Simulation summary

| formula | system | functional | remark | result |
|---|---|---|---|---|
| bare TiN(100) | ordered monolayer of the thiol C11H24OS (R-SH → RS* + ½ H2, R = 11-hydroxyundecyl), 4.48 molecules per nm², 2 per cell | BEEF-vdW on rev-vdW-DF2 geometries | this kind of calculation missed its lab check; such changes were mostly too negative | change in work function on coating 1.03 eV |
| single tantalum atom substituted into the platinum lattice 4.6 Å beneath the (111) face | - | rev-vdW-DF2 | this method missed its lab check on pure metals | substitution energy (Ta taken from solid Ta, Pt returned to solid Pt) -3.63 eV |